Calculations on a (1 0 0) slab of ScIn₄N₅ (scandium indium nitride) (I4/m) (14.6 Å film) with HSE06 hybrid DFT yield an ionization energy of 4.71 eV.
With HSEsol, we obtain for a (1 0 0) slab of ScMnRuSi₂ (scandium manganese ruthenium silicide) (I-4m2) (7.7 Å film) a net moment of 0.65 μB/atom.
Calculations on an antimony atom occupying a zinc lattice site (Sb_{Zn}) (site 1 of 2) in CdZn₃Se₄ (cadmium zinc selenide) (P-4m2) (16.7% Sb) with r2SCAN meta-GGA yield a lattice constant a of 4.247 Å, a lattice constant c of 11.46 Å, a mean distance from the doped site to its 4 nearest neighbours of 2.822 Å and a change in volume per atom of 6.965 %.
With r2SCAN meta-GGA, we obtain for MnFe₃N₄ (manganese iron nitride) (I-42m) a density of states within about 0.4 eV of the Fermi level of 0.714 states/eV per atom.
With PET-OMat-S+D3(BJ) (machine-learned potential), we obtain for a sheet of Sn₂TeS₆ (P-31m) (4 layers) a cleavage energy of 0.33 J/m2.
With HSE06 hybrid DFT, we obtain for a neutral nitrogen monovacancy (V_{N}) (site 2 of 2) in Ti₈CN₄ (R-3m) (26-atom cell, from the pure elements) (remark: doubtful: it includes the strain energy of another functional's geometry) a defect formation energy of 4.45 eV.
Calculations on HfTa₂Ge₂ (hafnium tantalum germanide) (P4/mbm) with SCAN+rVV10 yield a density of states within about 0.4 eV of the Fermi level of 0.298 states/eV per atom.
Calculations on intermetallic CoAg₃TiAl₃ (P2) with MACE-MPA-0 (machine-learned potential) yield a volume of 15.6 Å³/atom.
With r2SCAN meta-GGA, we obtain for the (001) surface of MgY2Se3 (I4/mmm) (8.6 Å film) a calculated band gap of 0.00 eV.
With LAK, we obtain for an aluminum atom occupying a germanium lattice site (Al_{Ge}) (site 2 of 3) in LaPtGe₃ (lanthanum platinum germanide) (P2/m) (16.7% Al) a density of states within about 0.4 eV of the Fermi level of 0.352 states/eV per atom.
Calculations on a zirconium atom occupying a scandium lattice site (Zr_{Sc}) in Cs₂ScCl₅ (cesium scandium chloride) (P4/mmm) (1 in 4) with DFT (PBEsol) yield a net spin moment of the cell of 0.999 μB and a largest spin moment on one atom of 0.501 μB.
Calculations on a neutral tantalum monovacancy (V_{Ta}) in intermetallic TaW₆Mo (Cmmm) (32-atom cell) with DFT (PBEsol) yield a density of states within about 0.4 eV of the Fermi level of 0.492 states/eV per atom.
With r²SCAN+D3(BJ), we obtain for Hf3TiTe8 (R-3m) a volume of 30.8 Å³/atom.
Calculations on intermetallic Ba₄Mg₂RhCu (P-6m2) with r2SCAN meta-GGA yield a lattice constant a of 4.661 Å and a lattice constant c of 17.56 Å.
Calculations on a neutral indium monovacancy (V_{In}) (6-fold site) in Pd₃In₂S₂ (palladium indium sulfide) (R-3m) (28-atom cell, from the pure elements) with MS-B86bl (remark: doubtful: it includes the strain energy of another functional's geometry) yield a defect formation energy of 1.32 eV.
With r2SCAN meta-GGA, we obtain for the (101) surface of Ir2Rh (P4/mmm) (10.5 Å film) a work function of 4.84 eV.